DFT results

According to rev-vdW-DF2, an ordered monolayer of the phosphonic acid C6H7O3P (R-PO(OH)2 → RPO3H* + H*, R = phenyl, H* on a surface anion) on adsorbate-free AlN(10-10) (2-molecule cell, 2.59 molecules/nm²) (remark: this kind of calculation missed its lab check; protons moved, so the layer isn't quite the equation's product) has a height of the monolayer's topmost atom above that of the uncoated surface, excluding hydrogen atoms of 6.6 angstrom.